DFT results

orthorhombic RuMoP by DFT-r2SCAN → permittivity at 633 nm (ε1) 13, permittivity at 633 nm (ε2) 33
Ti5Co (Cmcm) by DFT-r2SCAN → permittivity at 633 nm (ε1) -1.7, permittivity at 633 nm (ε2) 25
MoPt2-type Pt2V by DFT-r2SCAN → permittivity at 633 nm (ε1) 6.2, permittivity at 633 nm (ε2) 40
MnWYSi2 (#119) by DFT-r2SCAN → permittivity at 633 nm (ε1) 5.9, permittivity at 633 nm (ε2) 21
AlRhY (#189) by DFT-r2SCAN → permittivity at 633 nm (ε1) 1.6, permittivity at 633 nm (ε2) 14
ZrMgSc2 (#160) by DFT-r2SCAN → permittivity at 633 nm (ε1) -9.7, permittivity at 633 nm (ε2) 15
TiHfCSe (#187) by DFT-r2SCAN → permittivity at 633 nm (ε1) 0.14, permittivity at 633 nm (ε2) 10
Bi2InPd9 (#123) by DFT-r2SCAN → permittivity at 633 nm (ε1) -8.4, permittivity at 633 nm (ε2) 36
Bi5PdBa2 (#107) by r2SCAN+rVV10 → permittivity at 633 nm (ε1) -7.4, permittivity at 633 nm (ε2) 15
Cu8SrP4 (#87) by DFT-r2SCAN → permittivity at 633 nm (ε1) 7.4, permittivity at 633 nm (ε2) 11
Sc5BS4 (#87) by DFT-r2SCAN → permittivity at 633 nm (ε1) 3.6, permittivity at 633 nm (ε2) 9.2
PtPdZr2 (#31) by DFT-r2SCAN → permittivity at 633 nm (ε1) 0.09, permittivity at 633 nm (ε2) 21
SnZnIr (#129) by DFT-r2SCAN → permittivity at 633 nm (ε1) 11, permittivity at 633 nm (ε2) 15
Ga2Pt3La (#191) by DFT-r2SCAN → permittivity at 633 nm (ε1) -1.5, permittivity at 633 nm (ε2) 13
Au4PdY5 (#123) by DFT-r2SCAN → permittivity at 633 nm (ε1) -4.3, permittivity at 633 nm (ε2) 4.7
Sn2TeS (R-3m) by r2SCAN+rVV10 → permittivity at 633 nm (ε1) 7.4, permittivity at 633 nm (ε2) 55